gas-phase fragmentation of the CuCl(PH3)⁻ anion to Cl⁻ and neutral Cu(PH3)
functional: ωB97M-V//ωB97X-D3(BJ)
remark: not checked against measurements
dissociation energy (T = 0 K): 1.50 eV

BuOH adsorbed on bare β-Mo2N(001), coverage 0.69 per nm², intact
functional: rev-vdW-DF2
remark: the same calculation in r2SCAN+rVV10 missed its lab check; the surface is metastable, as it has a lower form
energy of adsorption, negative when adsorption is favorable: -1.21 eV

amorphous InGaZnO4 (cooled at 270 K/ps), Ga atom (bonded to 5 O at 1.82 to 2.12 Å), defect-free, quenched sample 3
functional: r2SCAN
remark: such values missed their lab check; a learned potential made the glass; the sign means little, as η is near 1
quadrupole interaction constant C_Q of the ⁷¹Ga nucleus: 23.8 MHz
asymmetry parameter of the nuclear quadrupole interaction: 0.91

loss of one F atom from adsorbed SiHF3 to the surface, forming SiHF2* and F*, on Si-terminated TaSi2(10-12)
functional: harmonic transition-state theory on RPBE//rev-vdW-DF2
remark: a lower path, on which other bonds change too, may exist
log10 k_f(200 °C) in s⁻¹: 0.5
log10 k_f(300 °C) in s⁻¹: 2.4
log10 k_f(400 °C) in s⁻¹: 3.7
log10(k_rev/s⁻¹) at 300 °C, per site at unit coverages: 4.6
log10 of the reactive sticking coefficient at 300 °C: -13.6

interstitial H in amorphous In-Ga-Zn oxide (In:Ga:Zn = 3:2:1), 174-atom sample no. 5, Fermi level at the conduction band minimum, against ½H2
functional: HSE06
remark: a learned potential made the glass; the activation energy is too high, to judge by measurements
formation energy of the most stable site plus percolation barrier for migration, charge +1: 0.14 eV

gas-phase ion-pair formation e⁻ + HfPh(OMe)3 → Hf(OMe)3⁺ + Ph⁻ + e⁻
functional: B2GP-PLYP-D3(BJ)//ωB97X-D3(BJ)
remark: not checked against measurements
thermochemical threshold at 0 K: 8.79 eV

near-interface N–H complex (N on the Si site) in Al2O3/Si(001), 3.5 Å into the silicon from its upper (001) interface with Al2O3 (interface 1)
functional: HSE06
remark: one site in one model; the passivant doesn't stay bonded at the defect; not checked against measurements
binding energy relative to interstitial H at a depth of 7.9 Å in the Si (positive if bound) with the Fermi level at Si midgap: 2.25 eV
H binding energy referenced to an interstitial site 7.9 Å inside the Si (Fermi energy at the CBM of Si, positive if favorable): 1.82 eV

O on S's site beside a vacancy of S across the layer in free-standing monolayer 2H-MoS2
functional: r2SCAN+rVV10
remark: a lower bound, as the guest's own compounds aren't counted; not checked against measurements
formation energy at q = 0 under molybdenum-rich conditions with O2 gas as the oxygen source: -1.24 eV
formation energy at q = 0 under sulfur-rich conditions with O2 gas as the oxygen source: 1.54 eV

wurtzite Al0.75Sc0.25N with Ti on 12.5% of the cation sites and compensating vacancies on 4.17% of the cation sites, stress-free, one quasi-random Al28Sc12Ti6N48 cell
functional: LDA
remark: not checked against measurements
a: 3.313 Å
unit-cell parameter c: 4.563 Å

Ru(Me-amd)(CO)2 adsorbed on Ru(10-11), Me-amd: N,N'-dimethylacetamidinate
functional: rev-vdW-DF2
d_min(Ru_ads-Ru_surf): 2.59 Å
nearest surface Ru distance from adsorbate N: 2.04 Å
nearest surface Ru distance from adsorbate C: 2.01 Å
Ru–N bond length in the adsorbate: 2.12 Å
length of the longest C-N bond within the adsorbed species: 1.48 Å
intra-adsorbate C–C bond length: 1.51 Å

Si dangling bond backed by three C near the nitrided SiO2/4H-SiC interface on the polar faces, 0.7 Å into the 4H-SiC from interface 1, the Si face, (0001), of 4H-SiC against nitrided SiO2, total charge 0, reaction: Si• + H2 → Si-H + H
functional: r2SCAN
remark: one path at one site in one model; the end was held apart, and is no minimum; a doubtful saddle; no saddle lies above both ends; only H's modes are counted; the same calculation in HSE06 missed its lab check
zero-point vibrational energy (ZPVE) correction to the forward barrier height, with H: -0.096 eV
ZPE correction to the forward barrier (D): -0.068 eV
zero-point correction to the reverse barrier with hydrogen: 0.000 eV
zero-point energy correction to the reverse barrier for deuterium: 0.000 eV
ΔZPE of reaction for H: -0.096 eV
zero-point energy contribution to ΔE of reaction, with deuterium: -0.068 eV

the aqueous cleavage of the Si-N bond of Si(NHSiH3)(NH2)2-NH2 (a cluster model of silicon nitride) by HF2⁻, 3 further explicit waters, etchant at 1 mol/L, associative path
functional: B3LYP-D4/C-PCM
remark: this method missed its lab check; ωB97M-V's Si-N barriers are far below those from measured etch rates
rise in G at 25 °C evaluated between the same two points as the ωB97M-V barrier: 36.3 kJ mol⁻¹

isolated O⁰–W⁰ atom pair, lowest-energy spin-unrestricted solution found
functional: scalar-relativistic r2SCAN
⟨S²⟩(R = 1.1 Å): 1.00
⟨S²⟩(R = 1.2 Å): 1.01
⟨S²⟩(R = 1.3 Å): 1.01
⟨S²⟩(R = 1.4 Å): 1.01
⟨S²⟩(R = 1.5 Å): 1.01

CFO adsorbed on Co(0001)
functional: r2SCAN+rVV10//rev-vdW-DF2
remark: the same calculation in rev-vdW-DF2 missed its lab check
ΔE_form (ref. H2O(g), CH4(g), HF(g), H2(g)): 2.00 eV

Te on Se's site in free-standing monolayer 2H-WSe2
functional: rev-vdW-DF2
remark: not checked against measurements
formation energy of the neutral defect relative to solid Te and solid Se: 0.83 eV

gaseous SiHCl2, name: dichlorosilyl radical
functional: binary-encounter-Bethe (BEB) theory on Hartree-Fock orbitals with an ωB97M-V threshold
remark: not checked against measurements
total electron impact ionisation cross-section at 70 eV: 9.51 Å²
total electron impact ionisation cross-section at 100 eV: 9.03 Å²
total electron impact ionisation cross-section at 200 eV: 6.88 Å²
total electron impact ionisation cross-section at 500 eV: 3.90 Å²
total electron impact ionisation cross-section at 1000 eV: 2.32 Å²

amorphous Ga2O3, O atom (bonded to 3 Ga; 3.33 Å from the defect) at an O vacancy (charge +2; the missing O was bonded to 3 Ga; nearest metals Ga at 2.4 Å, Ga at 2.5 Å, Ga at 2.6 Å, Ga at 3.5 Å and Ga at 3.5 Å)
functional: LAK on r2SCAN geometries
remark: such values missed their lab check; a learned potential made the glass; includes a lasting rearrangement of the glass
¹⁷O quadrupolar coupling constant C_Q: 5.29 MHz

wurtzite Al0.67Sc0.33N with Zn on 8.33% of the cation sites and Si on 8.33% of the cation sites, stress-free, one quasi-random Al24Sc16Si4Zn4N48 cell, single domain
functional: r2SCAN+rVV10
remark: not checked against measurements
e33 piezoelectric coefficient: 2.51 C/m²
e31 piezoelectric coefficient: -0.71 C/m²
e15 piezoelectric coefficient: -0.28 C/m²
clamped-film piezoelectric coefficient e31,f: -2.31 C/m²

H interstitial in amorphous In-Ga-Zn-O (In:Ga:Zn = 2:1:2), averaged across sites, E_F at the CBM, relative to half the H2 energy
functional: HSE06
remark: a learned potential made the glass; not checked against measurements; some of its traps are shallow in r2SCAN, and may ionise in a larger cell
formation energy at charge -1: 0.64 eV

IrAl [Pm-3m], free-standing 0.64 nm thick (110) film, 3 atomic layers, with 7.9 F atoms/nm² adsorbed in an ordered layer on the top face, 300 K, current along [1-10]
functional: PBEsol + non-self-consistent spin-orbit coupling on rescaled r2SCAN geometries
remark: not checked against measurements
ballistic electrical conductance per unit width with a rigid -0.2 eV shift of the Fermi level: 4.69 G₀/nm
ballistic electrical conductance per unit width with a rigid -0.1 eV shift of the Fermi level: 4.23 G₀/nm
ballistic electrical conductance per unit width with a rigid +0.1 eV shift of the Fermi level: 3.04 G₀/nm
ballistic electrical conductance per unit width with a rigid +0.2 eV shift of the Fermi level: 2.89 G₀/nm

reaction SiH2N(C(CH3)(NCH(CH3)2))(CH(CH3)2)* → SiHN(C(CH3)(NCH(CH3)2))(CH(CH3)2)* + H* on Ni/Si-terminated NiSi(010) (axes b < a < c)
functional: harmonic transition-state theory on r2SCAN+rVV10//rev-vdW-DF2
remark: the same calculation in rev-vdW-DF2 missed its lab check on barriers
log10 k_f(200 °C) in s⁻¹: 8.9
log10 k_f(300 °C) in s⁻¹: 9.7
log10 k_f(400 °C) in s⁻¹: 10.2
log10(k_rev/s⁻¹) at 300 °C, per site at unit coverages: 8.6

non-crystalline SiBCN with 8 atom % H (represented by Si28B24N54C8H10), reaction Si-C + H2 → Si-H + H-C of one molecule with one Si-C bond, for a single 1.82 Å bond selected for its low transition-state energy, attacked Si coordinated by 3 N and 1 C, leaving C by 1 B and 2 Si at 106° and 133° to that bond
functional: transition-state theory on r2SCAN+rVV10
remark: not checked against measurements; the glass is a bond-switching model; other bonds change too; this glass's gap and easiest reactions may be those of defects; may be several orders of magnitude too high; the attacked bond doesn't fully break; counted from a lower form of the glass; no tunnelling or back reaction
log10 of the reaction rate per bond in s⁻¹ at 25 °C, in equilibrium with the gas at 1 bar: -16.2

N at the Σ17 (530)[001] symmetric tilt grain boundary in bcc Mo, one solute atom per 0.87 nm²
functional: PBEsol
remark: only its sign in r2SCAN was checked against measurements
free-surface minus interface segregation energy per solute atom (Rice-Wang, negative = embrittling), with the most stable site on either fracture surface: -0.81 eV

adatom of hydrogen on the (110)-oriented copper surface, most favorable site, 1.8 H atoms nm⁻²
functional: BEEF-vdW on rescaled rev-vdW-DF2 geometries
remark: the same calculation in rev-vdW-DF2 missed its lab check on pure metals
ΔE_H = E(H*) − E(*) − ½ E(H2, gas): 0.11 eV